DFT results

- free pair of neutral selenium and lanthanum atoms, pair energy minus the sum of the isolated-atom energies, lowest state found: scalar-relativistic LDA (remark: not checked against measurements) potential energy of interaction with the atoms 0.7 Å apart 905.4 eV, potential energy of interaction with the atoms 0.8 Å apart 542.4 eV, potential energy of interaction with the atoms 0.9 Å apart 338.9 eV, potential energy of interaction with the atoms 1 Å apart 221.3 eV, potential energy of interaction with the atoms 1.1 Å apart 148.0 eV, potential energy of interaction with the atoms 1.2 Å apart 99.41 eV
- an isolated pair of neutral Sc and Re atoms, lowest electronic state found, relative to the separate atoms: scalar-relativistic CCSD(T) (remark: not checked against measurements) potential energy of interaction with the atoms 0.4 Å apart 4070.7 eV, potential energy of interaction with the atoms 0.45 Å apart 2846.2 eV, potential energy of interaction with the atoms 0.5 Å apart 2041.2 eV, potential energy of interaction with the atoms 0.6 Å apart 1120.8 eV, potential energy of interaction with the atoms 0.7 Å apart 642.9 eV, potential energy of interaction with the atoms 0.8 Å apart 372.1 eV